{"compound": "conversion of Co(CH3CH(CH3)NC(CH2)NCH(CH3)CH3) to Co plus CH3CH(CH3)NC(CH2)NCH(CH3)CH3 (all adsorbed) on a CoSi2(111) slab terminated by Si atoms", "method": "harmonic transition-state theory on optB88-vdW//rev-vdW-DF2", "remark": "the same calculation in rev-vdW-DF2 missed its lab check on barriers; the saddle has no imaginary mode on a rigid slab; DFT didn't follow the whole path; the saddle is mainly another motion than the bond's breaking", "base-10 logarithm of the forward reaction rate constant in s⁻¹ at 200 °C": 1.3, "base-10 logarithm of the forward reaction rate constant in s⁻¹ at 300 °C": 3.4, "base-10 logarithm of the forward reaction rate constant in s⁻¹ at 400 °C": 4.8, "common logarithm of the rate constant of the back reaction in s⁻¹ per site, at 300 °C and unit coverages": 1.5}
{"compound": "elementary step MoOF2* + * → MoF2* + O* on Mo(110)", "method": "harmonic transition-state theory on r2SCAN+rVV10//rev-vdW-DF2", "remark": "the same calculation in rev-vdW-DF2 missed its lab check on barriers; the saddle has no imaginary mode on a rigid slab; the barrier may be too low, as DFT didn't follow the whole path", "base-10 logarithm of the forward reaction rate constant in s⁻¹ at 200 °C": 9.9, "base-10 logarithm of the forward reaction rate constant in s⁻¹ at 300 °C": 10.3, "base-10 logarithm of the forward reaction rate constant in s⁻¹ at 400 °C": 10.7, "common logarithm of the rate constant of the back reaction in s⁻¹ per site, at 300 °C and unit coverages": 4.4}
{"compound": "CH2NH* → CH2* + NH* on Al-terminated Al3Ta(110)", "method": "harmonic transition-state theory on optB88-vdW//rev-vdW-DF2", "remark": "the same calculation in rev-vdW-DF2 missed its lab check on barriers", "base-10 logarithm of the forward reaction rate constant in s⁻¹ at 200 °C": 5.3, "base-10 logarithm of the forward reaction rate constant in s⁻¹ at 300 °C": 6.8, "base-10 logarithm of the forward reaction rate constant in s⁻¹ at 400 °C": 7.8, "common logarithm of the rate constant of the back reaction in s⁻¹ per site, at 300 °C and unit coverages": -3.1, "log10 of the reactive sticking probability at 300 °C": 0.0}
{"compound": "PH3_ad → PH2_ad + H_ad on RhSi(011) (MnP-type, Si-terminated, axes b < a < c)", "method": "harmonic transition-state theory on rev-vdW-DF2", "remark": "this method missed its lab check on barriers; the barrier may be too low, as DFT didn't follow the whole path", "base-10 logarithm of the forward reaction rate constant in s⁻¹ at 200 °C": 9.2, "base-10 logarithm of the forward reaction rate constant in s⁻¹ at 300 °C": 9.8, "base-10 logarithm of the forward reaction rate constant in s⁻¹ at 400 °C": 10.2, "common logarithm of the rate constant of the back reaction in s⁻¹ per site, at 300 °C and unit coverages": 7.1, "log10 of the reactive sticking probability at 300 °C": 0.0}